BiZnSb [P41212, tetragonal], temperature: 600, bands: hse06, carriers: electrons, doping: 19 | AMSET without the carriers' screening of phonons (r2SCAN's bands fitted to HSE06's, with spin-orbit coupling) | 1/τ_POP (electrons, pure crystal, 600 K): 13.7 per ps | AMSET-predicted Seebeck coefficient α at 600 K for 10¹⁹ cm⁻³ electron doping: -402 μV/K